DFT results

Formula; System; Functional; Remark; Result
initially bare anatase TiO2(101), after adsorbing 1.7 HF per nm²; 1.16 nm² cell; r²SCAN+rVV10; -; "⟨q_Bader⟩ before modification, surface O sites taking up 1 added H -1.04 e; mean net atomic charge (Bader) after modification, surface O with 1 added H neighbors -1.22 e; dbb(O–Ti), mean over intact back bonds, before modification, surface O bonded to 1 added H 1.829 angstrom; dbb(O–Ti), mean over intact back bonds, after modification, surface O bonded to 1 added H 1.994 angstrom"
initially bare Si0.5Ge0.5(100), with buckled dimers (p(2×2)), after adsorbing 8.2 Br per nm²; periodic surface cell, 1.23 nm² in area; r²SCAN+rVV10; "a rebuilt layer, which a real surface needn't reach; one random arrangement of the alloy"; "⟨q_Bader⟩ before modification, surface Si sites taking up 1 added Br -0.03 e; mean net atomic charge (Bader) after modification, surface Si with 1 added Br neighbors 0.76 e; mean back-bond length before the modification step for surface silicon that takes up 1 added Br (only bonds to germanium and silicon that remain intact) 2.341 angstrom; average length of intact back bonds to Ge and Si after modification, for surface Si bonded to 1 added Br 2.383 angstrom"
a rearranged form of amorphous Si3N4 with NH2 and NH, after replacing 0.9 NH2 per nm² by Br; 1.16 nm² cell; r²SCAN+rVV10; one patch of a glass that a learned potential made; "⟨q_Bader⟩ before modification, surface Si sites taking up 1 added Br 3.19 e; mean net atomic charge (Bader) after modification, surface Si with 1 added Br neighbors 3.09 e; dbb(Si–N), mean over intact back bonds, before modification, surface Si bonded to 1 added Br 1.757 angstrom; dbb(Si–N), mean over intact back bonds, after modification, surface Si bonded to 1 added Br 1.737 angstrom"
hydroxylated α-phase Al2O3(0001) with 15.3 bridging OH per nm², after replacing 0.7 OH per nm² with Cl; periodic surface cell, 1.37 nm² in area; r²SCAN+rVV10; -; "⟨q_Bader⟩ before modification, surface Al sites taking up 1 added Cl 2.60 e; mean net atomic charge (Bader) after modification, surface Al with 1 added Cl neighbors 2.58 e; dbb(Al–O), mean over intact back bonds, before modification, surface Al bonded to 1 added Cl 1.889 angstrom; dbb(Al–O), mean over intact back bonds, after modification, surface Al bonded to 1 added Cl 1.876 angstrom"
bare NiAl(110) following hydrogen adsorption, 4.3 × 10¹⁴ cm⁻² H added; periodic surface cell, 0.92 nm² in area; r²SCAN+rVV10; -; "⟨q_Bader⟩ before modification, surface Ni sites taking up 1 added H -1.81 e; mean net atomic charge (Bader) after modification, surface Ni with 1 added H neighbors -1.57 e; dbb(Ni–Al), mean over intact back bonds, before modification, surface Ni bonded to 1 added H 2.448 angstrom; dbb(Ni–Al), mean over intact back bonds, after modification, surface Ni bonded to 1 added H 2.462 angstrom"
clean Al(110) surface after uptake of 17.8 Br atoms/nm²; periodic surface cell, 0.90 nm² in area; r²SCAN+rVV10; a rebuilt layer, which a real surface needn't reach; "⟨q_Bader⟩ before modification, surface Al sites taking up 1 added Br -0.01 e; mean net atomic charge (Bader) after modification, surface Al with 1 added Br neighbors 0.38 e; ⟨d(Al–Al)⟩ of the intact back bonds before modification for surface Al bonded to 1 of the added Br atoms 2.808 angstrom; average backbond length to Al after the modification for surface Al bound to 1 of the added Br (intact backbonds only) 2.789 angstrom"
hydroxylated rutile SnO2(110), with 4.7 terminal OH and 4.7 bridging OH per nm², after adsorbing 3.1 HCl per nm²; periodic surface cell, 1.29 nm² in area; r²SCAN+rVV10; sensitive to the slab's thickness; "⟨q_Bader⟩ before modification, surface O sites taking up 1 added H -1.24 e; mean net atomic charge (Bader) after modification, surface O with 1 added H neighbors -1.25 e"
4H-SiC(0001), with one H on each top Si atom, after adsorbing 8.1 H per nm²; periodic surface cell, 0.98 nm² in area; r²SCAN+rVV10; "a rebuilt layer, which a real surface needn't reach; on the hexagonally stacked one of this polytype's two terraces"; "mean Bader charge of lifted surface C bonded to 2 H from the added atoms, before modification -2.89 e; post-modification mean Bader charge, lifted surface C bonded to 2 added H -0.77 e"
initially clean α-MoO3(010) surface after adsorption of 5.4 HF molecules per nm²; periodic surface cell, 1.29 nm² in area; r²SCAN+rVV10; "a rebuilt layer, which a real surface needn't reach; the slab may be too thin"; "mean Bader charge of lifted surface O bonded to 2 H from the added atoms, before modification -0.70 e; post-modification mean Bader charge, lifted surface O bonded to 2 added H -1.20 e"
amorphous HfO2 with 15.1 HCl nm⁻² adsorbed on the clean surface; periodic surface cell, 1.20 nm² in area; r²SCAN+rVV10; "a rebuilt layer, which a real surface needn't reach; one patch of a glass that a learned potential made"; "mean Bader charge of lifted surface O bonded to 1 H from the added atoms, before modification -1.36 e; post-modification mean Bader charge, lifted surface O bonded to 1 added H -1.29 e; mean bond length before surface treatment for the retained back bonds to hafnium of a lifted surface oxygen atom binding 1 added H 2.258 angstrom; mean intact O–Hf back-bond length after modification for a raised surface O atom bound to 1 added H 2.063 angstrom"
bare AlN(10-10) following chlorine adsorption, 13.0 × 10¹⁴ cm⁻² Cl added; periodic surface cell, 0.93 nm² in area; r²SCAN+rVV10; a rebuilt layer, which a real surface needn't reach; "⟨q_Bader⟩ before modification, surface Al sites taking up 1 added Cl 2.47 e; mean net atomic charge (Bader) after modification, surface Al with 1 added Cl neighbors 2.49 e; dbb(Al–N), mean over intact back bonds, before modification, surface Al bonded to 1 added Cl 1.857 angstrom; dbb(Al–N), mean over intact back bonds, after modification, surface Al bonded to 1 added Cl 1.870 angstrom"
previously adsorbate-free (110) face of InP loaded with 0.7 HCl per square nanometer; periodic surface cell, 1.47 nm² in area; r²SCAN+rVV10; -; "⟨q_Bader⟩ before modification, surface P sites taking up 1 added H -0.82 e; mean net atomic charge (Bader) after modification, surface P with 1 added H neighbors -0.15 e; dbb(P–In), mean over intact back bonds, before modification, surface P bonded to 1 added H 2.528 angstrom; dbb(P–In), mean over intact back bonds, after modification, surface P bonded to 1 added H 2.580 angstrom"
bare TiN(100) following oxygen adsorption, 2.8 × 10¹⁴ cm⁻² O added; periodic surface cell, 0.71 nm² in area; r²SCAN+rVV10; a rebuilt layer, which a real surface needn't reach; "⟨q_Bader⟩ before modification, surface Ti sites taking up 1 added O 1.84 e; mean net atomic charge (Bader) after modification, surface Ti with 1 added O neighbors 2.00 e; dbb(Ti–N), mean over intact back bonds, before modification, surface Ti bonded to 1 added O 2.118 angstrom; dbb(Ti–N), mean over intact back bonds, after modification, surface Ti bonded to 1 added O 2.198 angstrom"
MoS2 monolayer with an O adatom density of 0.7 nm⁻²; periodic surface cell, 1.40 nm² in area; r²SCAN+rVV10; -; "⟨q_Bader⟩ before modification, surface S sites taking up 1 added O -0.66 e; mean net atomic charge (Bader) after modification, surface S with 1 added O neighbors 0.55 e; dbb(S–Mo), mean over intact back bonds, before modification, surface S bonded to 1 added O 2.403 angstrom; dbb(S–Mo), mean over intact back bonds, after modification, surface S bonded to 1 added O 2.372 angstrom"
amorphous InGaZnO4 with 1.7 HBr nm⁻² adsorbed on the clean surface; periodic surface cell, 1.16 nm² in area; r²SCAN+rVV10; "a rebuilt layer, which a real surface needn't reach; one patch of a glass that a learned potential made"; "⟨q_Bader⟩ before modification, surface Zn sites taking up 1 added Br 1.28 e; mean net atomic charge (Bader) after modification, surface Zn with 1 added Br neighbors 1.27 e; dbb(Zn–O), mean over intact back bonds, before modification, surface Zn bonded to 1 added Br 1.903 angstrom; dbb(Zn–O), mean over intact back bonds, after modification, surface Zn bonded to 1 added Br 1.964 angstrom"
clean Rh(100) surface after uptake of 13.9 O atoms/nm²; periodic surface cell, 1.15 nm² in area; r²SCAN+rVV10; "a rebuilt layer, which a real surface needn't reach; its electronic state is in doubt"; "⟨q_Bader⟩ before modification, surface Rh sites taking up 3 added O -0.04 e; mean net atomic charge (Bader) after modification, surface Rh with 3 added O neighbors 0.77 e; ⟨d(Rh–Rh)⟩ of the intact back bonds before modification for surface Rh bonded to 3 of the added O atoms 2.654 angstrom; average backbond length to Rh after the modification for surface Rh bound to 3 of the added O (intact backbonds only) 2.797 angstrom"